Calculated properties

CdZnSe2 [R3m], Au at the Cd position (AuCd), 1 of 7 replaced | DFT (LDA) (remark: doubtful) | net spin moment of the cell: 0.003 μB | largest spin moment on one atom: 0.001 μB
Sb4Se3Te3, Bi at the Se position (BiSe) (site 3 of 3) in a sheet, 1 of 6 replaced | DFT (LDA) (remark: doubtful) | net spin moment of the cell: 0.000 μB | largest spin moment on one atom: 0.000 μB
HfSSe [P3m1], Br at the S position (BrS), 1 of 9 replaced | RPBE (remark: doubtful) | net spin moment of the cell: 0.409 μB | largest spin moment on one atom: 0.052 μB
TeI, Se substituting for I (2-fold site) in a sheet, 1 in 16 | HSE03 (remark: doubtful) | net spin moment of the cell: 1 μB
SbBN2 [P-3m1], O at the N position (ON) (next to 3 Sb), 1 of 16 replaced | DFT (LDA) (remark: doubtful) | net spin moment of the cell: 0.000 μB | largest spin moment on one atom: 0.000 μB
CsGaS2-mC16 [C2/c], neutral Cs vacancy (VCs), simulation box of 32 atoms | DFT (r2SCAN) (remark: doubtful) | net spin moment of the cell: 0.979 μB
WSeS (tungsten sulfoselenide) [P-6m2], neutral antisite Se on the W sublattice (SeW) (next to 6 Se), simulation box of 24 atoms | hybrid DFT (HSE06) (remark: doubtful) | net spin moment of the cell: 0.500 μB | largest spin moment on one atom: 0.264 μB
GaAlN2 [P3m1], Mg at the Al position (MgAl) (site 2 of 2), 1 of 8 replaced | DFT (PBE) (remark: doubtful: the moment doesn't fit the electron count, so bands are partly filled on this k-mesh) | net spin moment of the cell: 0.683 μB | largest spin moment on one atom: 0.117 μB
Ge5SiN8 [Pm], neutral Ge vacancy (site 5 of 5), 28-atom cell | PBE+D3(BJ) | net spin moment of the cell: 4 μB | largest spin moment on one atom: 0.375 μB
Ta2O5 (tantalum pentoxide) [Cmmm], neutral Ta vacancy (VTa), simulation box of 28 atoms | DFT (PBEsol) (remark: doubtful: the moment doesn't fit the electron count, so bands are partly filled on this k-mesh) | net spin moment of the cell: 1.688 μB | largest spin moment on one atom: 0.562 μB
cubic potassium antimonide, neutral Sb vacancy (VSb), simulation box of 32 atoms | hybrid DFT (HSE06) | net spin moment of the cell: 1 μB | largest spin moment on one atom: 0.022 μB
chalcopyrite MgSnP2, neutral Mg vacancy (VMg), simulation box of 32 atoms | mBJ | net spin moment of the cell: 2 μB | largest spin moment on one atom: 0.235 μB
Ge3Si3N8 [P31c], Al at the Si position (AlSi), 1 of 6 replaced | PBE+D3(BJ) (remark: doubtful) | net spin moment of the cell: 0.500 μB | largest spin moment on one atom: 0.130 μB
BSbO4 [I-4], neutral Sb vacancy (VSb), simulation box of 24 atoms | DFT (LDA) | net spin moment of the cell: 5 μB | largest spin moment on one atom: 0.683 μB
Hf2GeSiO8 [I-4], Ta at the Hf position (TaHf) (site 2 of 2), 1 of 4 replaced | mBJ | net spin moment of the cell: 1 μB | largest spin moment on one atom: 0.844 μB
CsK5Cl6 [C2/m], Te at the Cl position (TeCl) (next to 6 K), x_Te = 8.33% | DFT (PBE) (remark: doubtful) | net spin moment of the cell: 1 μB | largest spin moment on one atom: 0.350 μB
calcite-type sodium nitrate, Ge at the N position (GeN), x_Ge = 12.5% | DFT (r2SCAN) | net spin moment of the cell: 0.997 μB | largest spin moment on one atom: 0.234 μB
ScCdAlO4 [R3m], neutral Cd vacancy (VCd), simulation box of 28 atoms | DFT (r2SCAN) | net spin moment of the cell: 2 μB | largest spin moment on one atom: 0.429 μB
MoSSe [P-6m2], neutral antisite S on the Mo sublattice (SMo) (next to 6 Se), simulation box of 24 atoms | PBE+D3(BJ) (remark: doubtful: the moment doesn't fit the electron count, so bands are partly filled on this k-mesh) | net spin moment of the cell: 0.619 μB | largest spin moment on one atom: 0.140 μB
beta-bismuth tetratitanate, Pb at the Bi position (PbBi), 1 of 4 replaced | DFT (PBE) (remark: doubtful) | net spin moment of the cell: 0.333 μB | largest spin moment on one atom: 0.043 μB
In3P2As [P3m1], Ru at the In position (RuIn) (next to 1 As and 3 P), 1 of 12 replaced | SCAN (remark: doubtful: the moment doesn't fit the electron count, so bands are partly filled on this k-mesh) | net spin moment of the cell: 0.602 μB | largest spin moment on one atom: 0.331 μB
Y4As3F3 [P2/m], O at the F position (OF) (2-fold site), x_O = 16.7% | RPBE (remark: doubtful) | net spin moment of the cell: 0.008 μB | largest spin moment on one atom: 0.001 μB
SnSiS2Se2 [C2], Al at the Si position (AlSi), +3% biaxial strain in the (001) plane ({110} in the parent tetragonal cell), 1/5 doping | DFT (PBEsol) (remark: doubtful: the moment doesn't fit the electron count, so bands are partly filled on this k-mesh) | net spin moment of the cell: 0.650 μB | largest spin moment on one atom: 0.099 μB
InTe (indium monotelluride), I at the Te position (ITe) in a sheet, x_I = 12.5% | DFT (PBE) (remark: doubtful) | net spin moment of the cell: 0.219 μB | largest spin moment on one atom: 0.020 μB
YAl2N3 [P-3m1], neutral Y vacancy, 24-atom cell | DFT (PBE) (remark: doubtful: the moment doesn't fit the electron count, so bands are partly filled on this k-mesh) | net spin moment of the cell: 2.708 μB | largest spin moment on one atom: 0.238 μB
Cd2AsBr [R3m], Cu substituting for Cd (3-fold site), 1 in 14 | PBE+D4 (remark: doubtful) | net spin moment of the cell: 0.000 μB | largest spin moment on one atom: 0.000 μB
Sn2SiS4 [P21/c], Au at the Sn position (AuSn) (3-fold site), 1 of 8 replaced | rev-vdW-DF2 | net spin moment of the cell: 0.999 μB | largest spin moment on one atom: 0.247 μB
SnSi4C5 [R3m], neutral H at an interstitial site (H_i), simulation box of 30 atoms | AM05 (remark: doubtful) | net spin moment of the cell: 0.114 μB | largest spin moment on one atom: 0.011 μB
4H-BaSrMn2O6, neutral antisite Ba on the Sr sublattice (BaSr), simulation box of 40 atoms | DFT (PBEsol) (remark: not the ground state) | net spin moment of the cell: 24 μB | largest spin moment on one atom: 2.376 μB
1T-hafnium disulfide, As at the S position (AsS), (0001)-oriented, in-plane biaxial strain of -1%, 1 of 18 sites doped | DFT (LDA) (remark: doubtful) | net spin moment of the cell: 0.333 μB | largest spin moment on one atom: 0.077 μB
Y3Au3Sb4 [I-43d], neutral Sb vacancy (VSb), simulation box of 40 atoms | HSEsol | net spin moment of the cell: 1 μB | largest spin moment on one atom: 0.051 μB
K2HCl [R-3m], neutral K vacancy (VK), simulation box of 28 atoms | DFT (PBE) | net spin moment of the cell: 1 μB | largest spin moment on one atom: 0.075 μB